Calculated properties

At the r2SCAN ΔSCF on r2SCAN+rVV10 geometries level, a C atom (in C6H10; bonded to 2 C, and to Si of the surface) of reacted 3-hexyne (turned into C7H13 (with CH3 from the slab, on Si)) on α-cristobalite SiO2(101) with 2.4 OSiMe3 and 2.4 OH per nm² (coverage 0.61 per nm²) (remark: not checked against measurements; one of several forms of this termination; other products may be lower) shows a core-level C 1s binding-energy shift (relative to C bonded to 2 C in gaseous hexyne) of -1.61 eV, an initial-state part of the C 1s shift (relative to C bonded to 2 C in gaseous hexyne) of -0.26 eV and a final-state (screening) part of the C 1s shift (relative to C bonded to 2 C in gaseous hexyne) of -1.35 eV.

According to r2SCAN ΔSCF on r2SCAN+rVV10 geometries, a C atom (bonded to 3 H and N; one of 8 alike) of intact adsorbed Zr(NMe2)4 on dimerized Si(100) (2×1) fully covered by OH/H pairs, one per dimer, with the OH groups in line along one side of the row (areal coverage of 0.85 per square nanometer) (remark: not checked against measurements; at best metastable, as a reacted form is lower) has a carbon 1s binding energy minus that of carbon bonded to 3 hydrogen atoms and one nitrogen atom in gaseous Zr(NMe2)4 of -1.40 eV, a C 1s initial-state CLS (vs. C bonded to 3 H and N in gas-phase TDMAZr) of 0.04 eV and a final-state (screening) part of the C 1s shift (relative to C bonded to 3 H and N in gaseous Zr(NMe2)4) of -1.44 eV.

At the r2SCAN ΔSCF on r2SCAN+rVV10 geometries level, a C atom (bonded to H and 2 C, and to Ru of the surface) of intact adsorbed MgCp2 on Ru(0001) slab with an ordered (2×2) overlayer of O adatoms in threefold hcp positions (¼ monolayer) (areal coverage of 0.99 per square nanometer) (remark: not checked against measurements; partly dissociated, with a bond stretched by over 18%) shows a core-level C 1s binding-energy shift (relative to C bonded to H, 2 C and Mg in gaseous MgCp2, after adding the adsorbate-free surface's work function) of -1.30 eV, an initial-state part of the C 1s shift (relative to C bonded to H, 2 C and Mg in gaseous MgCp2, after adding the adsorbate-free surface's work function) of 1.21 eV and a final-state (screening) part of the C 1s shift (relative to C bonded to H, 2 C and Mg in gaseous MgCp2, after adding the adsorbate-free surface's work function) of -2.51 eV.

At the HSE06 ΔSCF on r2SCAN+rVV10 geometries level, a C atom (bonded to 2 O and C, and to O of the surface) of intact adsorbed acetic acid on bare (001) surface of monoclinic HfO2 (areal coverage of 0.95 per square nanometer) (remark: not checked against measurements; the surface is metastable, as it has a lower form; at best metastable, as a reacted form is lower; a bond of the surface opens) shows a ΔEB(C 1s) relative to C coordinated by 2 O and one C in AcOH gas of -0.13 eV.

At the PBEsol ΔSCF on r2SCAN+rVV10 geometries level, a C atom (bonded to 3 H and C; one of 2 alike) of intact adsorbed acetone on (110) surface of molybdenum with a 2×1 superstructure of oxygen in threefold hollows at half-monolayer coverage (areal coverage of 0.89 per square nanometer) (remark: not checked against measurements) shows a core-level C 1s binding-energy shift (relative to C bonded to 3 H and C in gaseous acetone, after adding the adsorbate-free surface's work function) of -0.69 eV.